Calculated properties

Within binary-encounter-Bethe (BEB) theory on G0W0 levels//ωB97X-D3(BJ), gaseous WH5 (name: tungsten pentahydride) (remark: not checked against measurements) is found to have a total electron-impact ionization cross section at 10 eV of 0.106 Å², a total electron-impact ionization cross section at 12 eV of 0.440 Å², a total electron-impact ionization cross section at 15 eV of 1.94 Å², a total electron-impact ionization cross section at 20 eV of 4.25 Å², a total electron-impact ionization cross section at 30 eV of 6.82 Å² and a total electron-impact ionization cross section at 50 eV of 8.31 Å².